Calculated properties

SrNi2Ga2 (I4/mmm) / DFT-r2SCAN / volume: 18 Å³/atom
W2RuPt (I4/mmm), (100) face, 3.9 Å thick / BEEF-vdW / N(E) within ~0.2 eV of EF: 0.847 states/eV per atom
Al2V2O7 (C2/c) / PBEsol+DMFT / largest long-lived d-shell local moment in the paramagnetic state: 0.811 μ_B / maximum instantaneous local moment of a d shell: 1.607 μ_B
TaNbNi (Fddd), (100) face, 3.8 Å thick / SG4 (remark: doubtful: it includes the strain energy of another functional's geometry) / E_surf: 2.9 J m-2
K2NaTiOF5 (I4mm), (100) face, 11.7 Å thick / DFT-r2SCAN / E_surf: 0.5 J m-2
AuCu2In4 (C2/m), (100) face, 10.7 Å thick / mBEEF / WF: 4.3 eV
TiPtGe2 (Pmc2_1), (010) face, 19.3 Å thick / PET-OMat-S (machine-learned potential) / E_surf: 1.2 J m-2
Zr2WMoS8 (Pmm2), P substituting for S (next to 2 Mo and 1 Zr), 1 in 16 / rVV10 / ΔE_sub: 1.6 eV
CaPt2Au4 (I4/mmm) / DFT (LDA) (remark: doubtful: it includes the strain energy of another functional's geometry) / formation energy: -0.4 eV/atom
CsPbTlBr6 (P312), (11-20) face, 11.3 Å thick / DFT-HSE06 / E_surf: 0.1 J m-2
Sc3Ga3Al2N8 (P-4), neutral N vacancy (next to 1 Al, 2 Ga and 1 Sc), 32-atom cell / DFT-r2SCAN / average outward breathing displacement of the defect's nearest neighbours: -0.037 Å / maximum host-atom displacement: 0.139 Å
NbMnIrAl (F-43m) / DFT-r2SCAN / lowest optical phonon frequency at Γ (imaginary shown as negative): 201.8 cm⁻¹
FrCuO2 (Cmcm), (100) surface, 11.0 Å film / DFT-HSE06 / valence band maximum below the vacuum level: 4.7 eV
Ca2Pt2GaSn3 (Cm), neutral Ga-on-Pt antisite defect (next to 3 Ca, 2 Ga and 4 Sn), simulation box of 32 atoms / DFT-HSE06 / N(E) within ~0.4 eV of EF: 0.258 states/eV per atom
chalcopyrite CuGaSe2 (I-42d), (110) surface, 4.0 Å film / DFT-HSE06 / calculated band gap: 3.1 eV; vs expt.: bulk CuGaSe2 (chalcopyrite, I-42d): band gap 1.67 eV
AuHgS (C2/m), (001) surface, 19.4 Å film / PET-OMAD-S (machine-learned potential) / E_surf: 0.6 J m-2